compound, space group, case, functional, density of electronic states g(E) within roughly 0.4 eV on either side of the Fermi level [states/eV per atom]
CrAl12, Im-3, -, DFT-LDA, 0.393
NbW3S4Se4, Imm2, +3% axial strain along [001] at fixed cross-section, HSE06+D3(BJ), 0.237